Calculated properties

AgF (Pm-3m), (210)-oriented surface, terminated by half a layer of F over Ag by r2SCAN => specific surface energy 0.48 J/m²
SnRhSm (P-62m), isolated Ru solute atom by r2SCAN (remark: it replaces Rh) => ΔH_sol at saturation 0.01 eV, relaxation volume ΔV_rel -0.3 Å³ per solute atom